Simulation summary

Within DFT (PBEsol), alpha-cristobalite silicon dioxide (P4$_{1}$2$_{1}$2) (remark: doubtful: it includes the strain energy of another functional's geometry) is found to have a formation energy of -2.88 eV/atom. When SiO2 (P41212) is measured, the formation enthalpy is -909 kJ/mol (α-cristobalite, 298 K).